| Formula | Case | Method | Remark | Reaction energy with each species adsorbed separately [eV] |
|---|---|---|---|---|
| the reaction cyclo[C(C)CHCHCHCH]* → CHCHCHCHCC* on Mo(110) | - | RPBE//rev-vdW-DF2 | not checked against measurements | -0.54 |
| the reaction Ru(cymene)(chd)* → Ru(cyclo[C(CH(CH3)2)CHCHC(CH2)CHCH])(chd)* + H* on Ru(0001) | chd: 1,3-cyclohexadiene, cymene: p-cymene | rev-vdW-DF2 | this method puts whole depositions too far uphill | -2.82 |